AM05 gives 9R Li (+2% uniaxial strain along [0001], other dimensions held) a density of electronic states g(E) within roughly 0.2 eV on either side of the Fermi level of 0.495 states/eV per atom and an average Fermi velocity of 7.765 10⁵ m/s.
TPSS gives Hg<sub>2</sub>SnSeTe<sub>2</sub> (space group P-3m1) a density of electronic states g(E) within roughly 0.2 eV on either side of the Fermi level of 0.285 states/eV per atom.
LDA predicts that AlB2-type TiB<sub>2</sub> has a density of electronic states g(E) within roughly 0.2 eV on either side of the Fermi level of 0.129 states/eV per atom.
PBE gives Tl<sub>5</sub>Sb<sub>4</sub>Bi (space group I-4m2) a density of electronic states g(E) within roughly 0.2 eV on either side of the Fermi level of 0.203 states/eV per atom.
LAK gives hcp Os (at 5 GPa) a density of electronic states g(E) within roughly 0.2 eV on either side of the Fermi level of 0.552 states/eV per atom and an average Fermi velocity of 8.271 10⁵ m/s.
PBEsol gives Cu<sub>5</sub>Pt (space group C2/m) a density of electronic states g(E) within roughly 0.2 eV on either side of the Fermi level of 0.323 states/eV per atom.
PBEsol predicts that CuCoGeSi (space group Pmc2<sub>1</sub>) (+1.2% uniaxial strain along [010]) has a density of electronic states g(E) within roughly 0.2 eV on either side of the Fermi level of 0.330 states/eV per atom, a strain energy of 0.697 meV/atom and a uniaxial tensile stress (negative in compression) of 1.611 GPa.
r2SCAN+D4 gives fcc Ca (space group Fm-3m) a density of electronic states g(E) within roughly 0.2 eV on either side of the Fermi level of 1.150 states/eV per atom, an average Fermi velocity of 4.548 10⁵ m/s, an isotropic shear modulus μ (Hill approximation) of 9.70 GPa, a Hill Young's modulus E<sub>H</sub> of 24.94 GPa, an elastic stiffness c11 of 24.16 GPa and an elastic stiffness c12 of 17.04 GPa. Experiment gives it a shear modulus of 7.38 GPa, a Young's modulus of 19.6 GPa (fcc, 300 K, annealed), a C11 of 27 GPa and a C12 of 16 GPa (single crystal).
PBE gives Mo3C (space group Cmcm) (at 6 GPa) a density of electronic states g(E) within roughly 0.2 eV on either side of the Fermi level of 0.646 states/eV per atom.
r²SCAN gives NbZr<sub>2</sub>RuN<sub>4</sub> (space group Cmmm) a density of electronic states g(E) within roughly 0.2 eV on either side of the Fermi level of 0.689 states/eV per atom.
LDA (VWN) predicts that Ti<sub>3</sub>ZrN<sub>4</sub> (space group Pm-3m) (-2% uniaxial strain along [001]) has a density of electronic states g(E) within roughly 0.2 eV on either side of the Fermi level of 0.407 states/eV per atom.
PBEsol gives breithauptite (NiSb) (space group P63/mmc) (started as P63/mmc) a density of electronic states g(E) within roughly 0.2 eV on either side of the Fermi level of 0.504 states/eV per atom and an average Fermi velocity of 6.205 10⁵ m/s.